Calculated properties

At the DFT (r2SCAN) level, Nb2IrPtSi2 (P21/c) (2/2 superlattice) shows an average distance from Pt to its 4 nearest neighbors of 2.443 angstrom and an average distance from Ir to its 4 nearest neighbors of 2.421 angstrom.